Calculated properties

PBEsol run on Y₃C₁₂Se₂ (space group P3̄m1, trigonal) finished: resistivity of a square wire of width 8 nm at 300 K = 55.1 μΩ-cm